formula & space group & system & functional & average volume per atom [A^3/atom] \\
\hline
GaAl3O6 & R-3 & -2% biaxial strain in the (0001) plane & DFT-PBEsol & 9.2 \\
In₄Te₂SeS & P3m1 & - & PBE+D3 & 32.4 \\
EuO$_6$SrTi$_2$ & I$\bar{4}$2m & +2% (100) biaxial strain & MACE-MPA-0 (machine-learned potential) & 12.5 \\
Hg$_4$Ni & Im$\bar{3}$m & P = 6 GPa & PET-OMat-S (machine-learned potential) & 21.7 \\